* Pd$_3$CoV$_{12}$ (Fm$\bar{3}$): GGA-PBEsol E$_{form}$ -0.18 eV atom⁻¹
* CsAgCl2 (P4/nmm): r²SCAN+D4 (remark: doubtful: it includes the strain energy of another functional's geometry) E$_{form}$ -1.47 eV atom⁻¹
* Sn$_6$Ni$_4$Y (I$\bar{4}$2m): HSE06 (remark: doubtful: it includes the strain energy of another functional's geometry) E$_{form}$ -0.33 eV atom⁻¹
* BiAgPd$_3$Ni$_3$ (Amm2): PET-OMat-S (machine-learned potential) E$_{form}$ 0.04 eV atom⁻¹
* Al$_3$Ga$_5$N$_7$P (P3m1): SevenNet-0 (machine-learned potential) E$_{form}$ -0.67 eV atom⁻¹
* Sr$_4$SbBr$_5$ (C2/m): PET-OMat-S (machine-learned potential) E$_{form}$ -1.98 eV atom⁻¹
* In$_3$Au$_3$Ba (Pmmn): r²SCAN+D3(BJ)-ATM E$_{form}$ -0.58 eV atom⁻¹
* Mn$_5$VNb$_4$ (P4/mmm): MACE-MPA-0 (machine-learned potential) E$_{form}$ -0.16 eV atom⁻¹
* NiCo$_3$Ti$_2$Si$_3$Ge (P1): PET-OMat-S (machine-learned potential) E$_{form}$ -0.53 eV atom⁻¹
* Cs$_5$F$_4$Cl (C2/m): HSE06 E$_{form}$ -2.55 eV atom⁻¹
* AuCsS$_2$ (P4/mbm): r²SCAN E$_{form}$ -0.72 eV atom⁻¹
* LaBiO4 (I41/a): SevenNet-0 (machine-learned potential) E$_{form}$ -2.01 eV atom⁻¹
* Fe$_4$RuZr$_5$ (P4/mmm): MACE-MPA-0 (machine-learned potential) E$_{form}$ -0.27 eV atom⁻¹
* Zn$_2$Au$_3$AgMg$_2$Sr$_2$ (C2): optB88-vdW (remark: doubtful: it includes the strain energy of another functional's geometry) E$_{form}$ -0.52 eV atom⁻¹
* ordered Hf$_{0.25}$Zr$_{1.75}$O (Cm): GGA-PBEsol E$_{form}$ -1.90 eV atom⁻¹
* PdLa$_2$O$_2$ (I4/mmm): MACE-MPA-0 (machine-learned potential) E$_{form}$ -2.61 eV atom⁻¹
* Ag2HgSiS3Se (Cm): PET-MAD-S 1.6 (machine-learned potential) E$_{form}$ -0.41 eV atom⁻¹
* AgAuMn (I4mm): r²SCAN (remark: doubtful: it includes the strain energy of another functional's geometry) E$_{form}$ -0.17 eV atom⁻¹
* Cs2Se (Fdd2): GGA-PBEsol E$_{form}$ -1.02 eV atom⁻¹
* Cd$_2$Pb$_4$TeSe$_5$ (C2): r²SCAN E$_{form}$ -0.62 eV atom⁻¹
* Sc3Ti5N8 (R-3m): SevenNet-0 (machine-learned potential) E$_{form}$ -1.85 eV atom⁻¹
* Ga$_2$Co$_4$Nb$_4$SbAs (I$\bar{4}$): GGA-PBEsol E$_{form}$ -0.46 eV atom⁻¹
* Ga$_3$Ni$_9$B$_2$C (P$\bar{3}$m1): HSE06 E$_{form}$ -0.17 eV atom⁻¹
* VP$_4$ (C2/m): r²SCAN E$_{form}$ -0.38 eV atom⁻¹
* CuNi$_2$RuFe$_2$ (C2): PET-OMat-S (machine-learned potential) E$_{form}$ 0.10 eV atom⁻¹
* V$_2$NiF$_{12}$ (P$\bar{1}$), two-dimensional crystal, 1 layer thick: HSE06 (remark: doubtful: it includes the strain energy of another functional's geometry) E$_{form}$ -2.72 eV atom⁻¹
* Pt$_3$S$_2$Se$_4$, two-dimensional crystal: GGA-PBEsol E$_{form}$ -0.38 eV atom⁻¹
* In$_2$Ag$_2$GeO$_6$ (C2/m): HSE06 E$_{form}$ -1.19 eV atom⁻¹
* Nb$_2$Ta$_3$Ge (Cmmm): LDA (remark: doubtful: it includes the strain energy of another functional's geometry) E$_{form}$ -0.10 eV atom⁻¹
* RhAg$_2$Ir$_4$ (Cmcm): r²SCAN E$_{form}$ 0.26 eV atom⁻¹
* chalcopyrite AlAgS$_2$: r²SCAN E$_{form}$ -0.92 eV atom⁻¹
* Mg2Au4CuSn (R-3m): r²SCAN+SOC (remark: doubtful: it includes the strain energy of another functional's geometry) E$_{form}$ -0.32 eV atom⁻¹